DFT results

O5Sr4Zn (P-1)
functional: DFT (r2SCAN)
calculated density: 5.13 g/cm3
energy above the lowest-energy combination of other phases: 129 meV per atom
cohesive energy Ec: 4.87 eV atom⁻¹

Pt3Th (Pm-3m)
functional: DFT (r2SCAN)
G: 43 GPa
E-modulus: 119 GPa

MgSe (P4222)
functional: DFT (r2SCAN)
E_f: -1.20 eV atom⁻¹
experimental value: MgSe (phase not stated): formation enthalpy = -65.2 kcal/mol, or -1.41 eV/atom (298 K)

O5SnV2 (C2/c)
functional: r2SCAN+U+rVV10
calculated density: 5.80 g/cm3
energy above the lowest-energy combination of other phases: 27 meV per atom